With DFT-PBEsol, we obtain for a sheet of SbRhS4 a mean distance to the nearest neighbour of 2.407 Å, a height between the outermost atoms of 2.962 Å, a lattice constant a of 3.584 Å, a lattice constant b of 12.32 Å and a mean distance from the Sb site to its 8 nearest neighbours of 2.791 Å.
Calculations on cubic perovskite cesium germanium trichloride with RPBE yield a volume of 32.5 Å³ per atom.
With DFT-PBEsol, we obtain for Li3Co2NiO6 in C2/m a net moment of 0.08 μB per atom.
Calculations on Br1 Cd4 P1 Te2 in Pmm2 (+1.6% axial strain in the [100] direction) with PW91 yield a hole mass (harmonic mean over directions) of 0.352 m_e, an energy relative to the unstrained cell of 1.040 meV/atom and a uniaxial stress, positive in tension of 0.629 GPa.
Calculations on ordered In$_{0.75}$Al$_{0.25}$N in Pm (+1.5% isotropic strain within the (001) plane) with PBEsol+D3(BJ) yield a calculated smallest direct gap of 0.419 eV.
With DFT-PBEsol, we obtain for Cu1 K1 N2 Ti1 in P$\bar{4}$m2 (+1% isotropic strain within the (001) plane) a volume of 15.8 Å³ per atom.
With PBE0@PBE, we obtain for ordered Sn$_{0.25}$Ge$_{0.75}$O$_{2}$ in P3m1 a calculated band gap of 4.57 eV.
Calculations on Mo1 O9 W2 in Cmmm (-0.8% axial strain in the [001] direction) with DFT-PBE yield an energy relative to the unstrained cell of 1.813 meV/atom and a uniaxial stress, positive in tension of -4.435 GPa.
With WC, we obtain for Ba1 Cu1 O4 Sn1 in I4mm (remark: doubtful: it includes the strain energy of another functional's geometry) an energy of formation of -1.44 eV per atom.
Calculations on ordered SrHf$_{0.5}$Ti$_{0.5}$O$_{3}$ in Amm2 ([001]–[100] shear strain: +1.5%) with DFT-PBEsol (remark: doubtful) yield a hole mass (harmonic mean over directions) of 1.347 m_e.
Calculations on NiAs-type chromium(II) selenide with DFT-PBE (remark: not the ground state) yield a net moment of 1.90 μB per atom.
Calculations on Ir1 Pt1 Ta1 W1 in Pmm2 (pressurized to 4 GPa) with DFT-PBE yield a volume of 15.6 Å³ per atom.
With DFT-r2SCAN, we obtain for a 2D form of germanium monosulfide (GeS) an ionization potential of 5.34 eV.
Calculations on bütschliite K$_{2}$CaC$_{2}$O$_{6}$ (-1.5% isotropic strain within the (0001) plane) with DFT (LDA) yield a calculated band gap of 4.29 eV.
With DFT-r2SCAN, we obtain for NiPtAg2Au4 in P4/mmm a calculated band gap of 0.00 eV.
With PBE+D3(BJ), we obtain for Nb1 S3 Se1 W1 in C2/m (-0.75% isotropic strain within the (100) plane) a volume of 18.4 Å³ per atom.
With DFT-PBEsol, we obtain for Hf2 O8 Si1 W1 in Pm an energy of formation of -2.85 eV per atom.
Calculations on ordered AlP$_{0.5}$Sb$_{0.5}$ in P$\bar{4}$m2 (+2.4% axial strain in the [100] direction) with rev-vdW-DF2 yield an energy relative to the unstrained cell of 4.184 meV/atom and a uniaxial stress, positive in tension of 2.215 GPa.
With DFT (LDA), we obtain for ordered Zr$_{0.5}$Ti$_{0.5}$O$_{2}$ in I$\bar{4}$m2 (+1% isotropic strain within the (001) plane) a lattice constant a of 3.899 Å, a lattice constant c of 9.940 Å, a density of 4.464 g/cm³, a mean distance to the nearest neighbour of 1.968 Å, a shortest distance from Ti to its first shell of neighbours of 1.942 Å and a longest distance from Ti to its first shell of neighbours of 1.979 Å. Experimentally, unstrained Zr0.5Ti0.5O2 (orthorhombic, Pbcn) has a density of 5.15 g/cm³ (theoretical density from unit cell).
With DFT-PBEsol, we obtain for As1 In6 P5 in Pm (+1% isotropic strain within the (001) plane) a calculated band gap of 0.27 eV.
With SCAN, we obtain for C2 Cs2 Pt1 in P$\bar{3}$m1 (+4.5% strain along the [0001] axis, no transverse cell relaxation) (remark: doubtful) a hole mass (harmonic mean over directions) of 0.503 m_e.
With Stillinger-Weber (force field), we obtain for ordered Cd$_{0.5}$Hg$_{0.5}$S$_{0.5}$Te$_{0.5}$ in R3m a shear modulus (Hill average) of 20.70 GPa, a Young's modulus (Hill average) of 54.71 GPa, an elastic constant C11 of 79.91 GPa, an elastic constant C12 of 38.36 GPa, an elastic constant C13 of 34.35 GPa and an elastic constant C33 of 85.63 GPa.
Calculations on HfMn6Sn6 in P6/mmm with DFT-PBE yield a net moment of 0.97 μB per atom.
Calculations on ordered Ga$_{0.5}$In$_{0.5}$As$_{0.5}$Sb$_{0.5}$ in R3m (pressurized to 1 GPa) with PET-OMat-S (machine-learned potential) yield a volume of 29.2 Å³ per atom.